Computed values

compound  symmetry  system  functional  formation energy E_f [eV]
Pt₆Ir₂GeSi₇  Pm, no. 6  neutral Pt interstitial, 32-atom cell, from the pure elements  DFT-PBEsol  2.03